Calculations on the (010) surface of Ba5Ca (Amm2) (8.5 Å film) with r²SCAN (remark: doubtful: the cells may differ in a second way, such as a distortion that only some of them made, so their differences needn't come from the stated change) yield a surface energy σ of 0.35 J/m^2.

With HSE06, we obtain for Ag on the Pd site (next to 6 Cu and 8 Pd) in trigonal Cu4 Ga1 Pd7 (#164) (1 in 21) (remark: doubtful: it includes the strain energy of another functional's geometry) a substitution energy of 0.06 eV.

With PET-OMAD-S (machine-learned potential), we obtain for the neutral Ru vacancy in tetragonal Ir1 La1 P2 Ru1 (#129) (30-atom cell, from the pure elements) an E_f of 1.67 eV.

Calculations on the (110) surface of Cs2Pt3Te4 (Fmmm) (12.1 Å film) with r²SCAN yield an E_vac − E_F of 3.95 eV.

With OFR2, we obtain for tetragonal Au3 Bi1 Mg2(101) (#123) (12.7 Å film) a near-Fermi-level density of states (DOS, window half-width ≈ 0.2 eV) of 0.430 states/eV per atom.

Calculations on a sheet of Li2SeI6 (R-3) (2 layers) with r2SCAN+D4 yield a calculated band gap of 2.01 eV.

Calculations on a neutral Cl interstitial in Na3InCl6 (R3) (30-atom cell) with mBJ yield a total spin magnetic moment of the cell of 1 μ_B and a maximum local spin moment of 0.542 μ_B.

Calculations on the neutral Te vacancy in tetragonal Hg1 Se1 Te2 Zn2 (#119) (30-atom cell) with PBE0@PBE yield a calculated maximum gap around the Fermi energy of 1.919 eV and a calculated HOMO-LUMO gap of 1.919 eV.

With PBEsol, we obtain for orthorhombic Sc1 Sn1 Zn1(010) (#62) (8.6 Å film) a surface energy σ of 1.14 J/m^2.

Calculations on tetragonal Ca2 N1 Sr1 Zn1 (#123) with HSE06 yield a near-Fermi-level density of states (DOS, window half-width ≈ 0.4 eV) of 0.530 states/eV per atom.

Calculations on rhombohedral Be1 Se4 Zn3(11-20) (#160) (7.8 Å film) with HISS yield a CBM depth below vacuum of 3.12 eV.

Calculations on cubic Ca1 Cu1 Ga1 La1(110) (#216) (7.7 Å film) with r²SCAN yield a mean NN distance of 3.041 angstrom, a film thickness (nucleus to nucleus) of 5.323 angstrom and a shortest interatomic distance of 2.861 angstrom.